Calculations on AuBiS2 (P3m1) with PBEsol+D3(BJ) (remark: doubtful: it includes the strain energy of another functional's geometry) yield a formation energy of 0.00 eV per atom.
With DFT (PBE), we obtain for TiVSi2 (R-3m) (remark: doubtful: it includes the strain energy of another functional's geometry) a formation energy of -0.21 eV per atom.
With DFT (PBEsol), we obtain for PtNiCu2 (C2/m, no. 12) a formation energy of -0.10 eV per atom.
With DFT (PBEsol), we obtain for ZrTaSiGe (Pm) a formation energy of -0.60 eV per atom.
With DFT (PBEsol), we obtain for ZrCu2Ag (Fm-3m, no. 225) a formation energy of -0.11 eV per atom.
With DFT-LDA, we obtain for a two-dimensional crystal of TaWSe4 (remark: doubtful: it includes the strain energy of another functional's geometry) a formation energy of -0.64 eV per atom.
With rev-vdW-DF2, we obtain for ZrTaSe2Te2 (P-6m2, no. 187) a formation energy of -0.72 eV per atom.
Calculations on Sc2GaN3 (P-6m2, no. 187) with DFT (PBEsol) yield a formation energy of -1.34 eV per atom.
With DFT (PBE), we obtain for DyFe6Ni6B6 (C2/m, no. 12) a formation energy of -0.31 eV per atom.
With PET-MAD-S 1.6 (machine-learned potential), we obtain for Al3PAsSb (P3m1) a formation energy of -0.48 eV per atom.
Calculations on Sr2SeSO2 (R3m, no. 160) with r2SCAN meta-GGA (remark: doubtful: it includes the strain energy of another functional's geometry) yield a formation energy of -1.91 eV per atom.
Calculations on MnPtNi6 (Fm-3m) with DFT (PBEsol) yield a formation energy of -0.07 eV per atom.
Calculations on B4AlP4As (Imm2, no. 44) with MACE-MPA-0 (machine-learned potential) yield a formation energy of -0.27 eV per atom.
As measured, LiNO3 (R-3c) has a formation enthalpy of -483.1 kJ/mol (298 K). Calculations on LiNO3 (R3m, no. 160) with PBE+D3(BJ) yield a formation energy of -0.93 eV per atom.
Calculations on Tm3Ni8Si4 (P63mc, no. 186) with DFT (PBE) yield a formation energy of -0.68 eV per atom.
Calculations on YHfRu2 (P4/mmm, no. 123) with AM05 yield a formation energy of -0.51 eV per atom.
Calculations on KScTi2O6 (Amm2, no. 38) with r2SCAN+D3(BJ) (remark: doubtful: it includes the strain energy of another functional's geometry) yield a formation energy of -3.21 eV per atom.
Calculations on PtPd2NiGe4 (Pm, no. 6) with PET-OMat-S (machine-learned potential) yield a formation energy of -0.40 eV per atom.
Calculations on Ta2WPtSi4 (Pm) with PET-OMat-S (machine-learned potential) yield a formation energy of -0.22 eV per atom.
Calculations on PrCoGa (Pnma) with DFT (PBE) yield a formation energy of -0.39 eV per atom.
With rev-vdW-DF2, we obtain for Li4AuCuSb2 (R3m, no. 160) (remark: doubtful: it includes the strain energy of another functional's geometry) a formation energy of -0.47 eV per atom.
With DFT-LDA, we obtain for ordered Si1.5Ge0.5C (P3m1, no. 156) (remark: doubtful: it includes the strain energy of another functional's geometry) a formation energy of 0.15 eV per atom.
In the lab, GeSb2Te4 (layered tetradymite-like, R-3m) shows a formation enthalpy of -79.14 kJ/mol (298 K, silver-saturated, extrapolated from 455-505 K, EMF of galvanic cells). With r2SCAN meta-GGA, we obtain for GeSb2Te4 (I-4m2) a formation energy of 0.01 eV per atom.
Calculations on Ge7Si5 (C2, no. 5) with DFT (PBE) (remark: doubtful: it includes the strain energy of another functional's geometry) yield a formation energy of 0.04 eV per atom.